Simulation summary

Formula, Symmetry, Case, Functional, Result
ZnNiSe2, R-3m, "(0001)-plane biaxial strain: -2.4%, cell clamped out of plane", GGA-PBE, mean distance to the nearest neighbour 2.505 Å; shortest distance from Zn to its first shell of neighbours 2.653 Å; longest distance from Zn to its first shell of neighbours 2.653 Å
tetragonal perovskite RuSrO3, I4/mcm, "+1.5% [100] uniaxial strain, lateral dimensions fixed", GGA-PBEsol, mean distance to the nearest neighbour 2.093 Å; shortest distance from O to its first shell of neighbours 1.978 Å; longest distance from O to its first shell of neighbours 1.986 Å
Ru3PdGe2Si2, Pm, at the lattice parameters of PdNi3Ge2Si2, GGA-PBE, mean distance to the nearest neighbour 2.400 Å; mean distance from the Ru site to its 10 nearest neighbours 2.588 Å
Ba2SnPbO6, Fm-3m, "+1.6% biaxial strain in the (110) plane, other dimensions held", GGA-PBEsol, mean distance to the nearest neighbour 2.262 Å; shortest distance from O to its first shell of neighbours 2.069 Å; longest distance from O to its first shell of neighbours 2.185 Å
WNbTe4, -, "sheet, ε_xx = +3%, other strain components zero, x ∥ shortest lattice vector", LDA, mean distance to the nearest neighbour 2.721 Å; height between the outermost atoms 3.775 Å; shortest distance from W to its first shell of neighbours 2.691 Å; longest distance from W to its first shell of neighbours 2.740 Å
GaAlYN3, P3m1, at the lattice parameters of YScGaN3, LDA, mean distance to the nearest neighbour 2.203 Å; mean distance from the Al site to its 6 nearest neighbours 2.175 Å
SnGeSe4, P21/c, "+1.6% [010] uniaxial strain, lateral dimensions fixed", GGA-PBEsol, mean distance to the nearest neighbour 2.566 Å; shortest distance from Ge to its first shell of neighbours 2.787 Å; longest distance from Ge to its first shell of neighbours 2.809 Å
GeZrO4, P21/m, "+2% [010] uniaxial strain, lateral dimensions fixed", GGA-PBE, mean distance to the nearest neighbour 1.858 Å; shortest distance from Zr to its first shell of neighbours 1.935 Å; longest distance from Zr to its first shell of neighbours 2.220 Å
HfZrSe4, Cmmm, on the lattice of HfVSe4, GGA-PBEsol, mean distance to the nearest neighbour 2.544 Å; mean distance from the Zr site to its 6 nearest neighbours 2.559 Å
ZnCdO2, R3m, +1.12% [11-20]/[0001] shear strain, GGA-PBEsol, mean distance to the nearest neighbour 2.017 Å; shortest distance from Zn to its first shell of neighbours 1.937 Å; longest distance from Zn to its first shell of neighbours 2.032 Å
TaSn2S3Se3, P3m1, on the lattice of VSn2S3Se3, PBE+D3(BJ), mean distance to the nearest neighbour 2.598 Å; mean distance from the Ta site to its 6 nearest neighbours 2.623 Å
chalcopyrite TlCuSe2, -, "(110)-plane biaxial strain: -2.25%, cell clamped out of plane", GGA-PBEsol, mean distance to the nearest neighbour 2.429 Å; shortest distance from Tl to its first shell of neighbours 2.669 Å; longest distance from Tl to its first shell of neighbours 2.674 Å